Crystal & Case & Method & Remark & Result \\
\hline
OH-terminated amorphous Al₂O₃ (7.2 OH nm⁻²) & H2 adsorbed on a full inhibitor layer of ethanethiol (bound by EtSH + OH* → C2H5S* + H2O; 4.5 per nm²), A = 1.11 nm² per cell & r2SCAN+rVV10 & one patch of a glass that a learned potential made; the slab has a lower form & change in surface dipole moment per simulation cell upon adsorption (positive when its positive end faces outward) -0.03 e Å; shift in the adsorption energy due to zero-point vibrations 0.05 eV; ΔS_ads^harm at 250 °C, 1 bar -72 J/(mol K) \\
amorphous Zn2SiO4 & reaction Si-O + HF → Si-F + H-O of one molecule with one Si-O bond, at one 1.63 Å bond picked as typical, with the attacked Si bonded to 4 O, and the leaving O to 1 Si and 2 Zn at angles of 122° and 129° to the bond & r2SCAN+rVV10 & a learned potential made the glass; other bonds change too; the molecule is no longer intact at the start & ΔZPE of the pre-reaction complex (vs. free molecule + bare glass) 0.12 eV \\